Computed values

At the r2SCAN with a full core hole level, an O atom (neighbours Ga at 1.87 Å (which has 4 O), Ga at 1.93 Å (4 O), Ga at 1.93 Å (4 O)) in amorphous InGaZnO4 (defect-free, quenched sample 3, 1 eV broadening, energy scale calibrated to ZnO's measured peak) (remark: such values missed their lab check; a learned potential made the glass) shows a X-ray absorption onset E_onset at the O K edge (0.25 Mb criterion) of 532.97 eV, an O K-edge XAS centroid (528–548 eV) of 538.72 eV, a position of the 1st of 3 absorption peaks at the O K edge of 534.5 eV, an O K-edge XAS peak position (peak 2 of 3) of 540.9 eV and an O K-edge absorption peak energy (3rd of 3 peaks) of 545.4 eV.